Calculated properties

r²SCAN predicts that monoclinic La1 O4 Sr1 (Cm) ((100) biaxial strain, ε = +1.5%) (remark: doubtful: two programs disagree under PBEsol) has a shortest distance from O to its first shell of neighbours of 1.368 Å.

HSE06 gives monoclinic O2 Sc1 (C2/m) a shortest distance from O to its first shell of neighbours of 1.424 Å and a longest distance from O to its first shell of neighbours of 2.124 Å.

r²SCAN predicts that monoclinic O3 Pb1 Ti1 (P2₁/m) has a shortest distance from O to its first shell of neighbours of 1.757 Å and a longest distance from O to its first shell of neighbours of 1.991 Å.

HSE06 gives In2Si2O7 (C2/m) a shortest distance from O to its first shell of neighbours of 1.610 Å and a longest distance from O to its first shell of neighbours of 1.633 Å.

r²SCAN predicts that monoclinic Ag1 Mn1 O2 (C2/m) (remark: not the ground state) has a shortest distance from O to its first shell of neighbours of 1.931 Å and a longest distance from O to its first shell of neighbours of 2.261 Å.

r²SCAN gives AlGaSb2O8 (P2) a shortest distance from O to its first shell of neighbours of 1.895 Å and a longest distance from O to its first shell of neighbours of 2.065 Å.

HSE06 gives rhombohedral BiFeO₃ (R3c) ((0001) biaxial strain, ε = -2%) (remark: doubtful: two programs disagree under PBEsol) a shortest distance from O to its first shell of neighbours of 1.931 Å.

HSE06 gives orthorhombic Nb1 O4 Sc1 (Cmc2₁) (remark: doubtful: two programs disagree under PBEsol) a shortest distance from O to its first shell of neighbours of 1.783 Å.